DFT results

GaAs, Cr-on-Ga substitution, in its lowest form at each charge
functional: DFT-HSE06
relaxation volume (charge -1, Fermi level at the valence band top): 3.8 Å³
relaxation volume (charge -1, Fermi level at the conduction band bottom): -15.0 Å³
slope of the formation energy with tensile biaxial strain in the (001) plane (charge -1, Fermi level at the valence band top, minimum over orientations): -78 meV/%
slope of the formation energy with tensile biaxial strain in the (001) plane (charge -1, Fermi level at the valence band top, maximum over orientations): 10 meV/%
slope of the formation energy with tensile strain under uniaxial stress along [110] (charge -1, Fermi level at the valence band top, minimum over orientations): -38 meV/%
slope of the formation energy with tensile strain under uniaxial stress along [110] (charge -1, Fermi level at the valence band top, maximum over orientations): 5 meV/%